Computed values

| Formula | System | Functional | Remark | Result |
|---|---|---|---|---|
| ZnEt2 adsorbed on amorphous Si3N4 with 4.3 NH2 and 4.3 NH per nm² | molecular adsorption, coverage 0.43 nm⁻² | r2SCAN+rVV10 | one small patch, and a learned potential made the glass; the surface is metastable, as it has a lower form | net Bader charge on the adsorbate -0.14 e; vacuum level shift on adsorption 0.56 eV |
| WCl5 adsorbed at the bare (-111) face of monoclinic ZrO2 | molecular adsorption, coverage 0.75 nm⁻² | r2SCAN+rVV10 | at best metastable, as a reacted form is lower in r2SCAN+rVV10 | net Bader charge on the adsorbate -0.37 e; vacuum level shift on adsorption 0.85 eV; magnitude of the adsorbate's Hirshfeld spin moment 1.01 μB |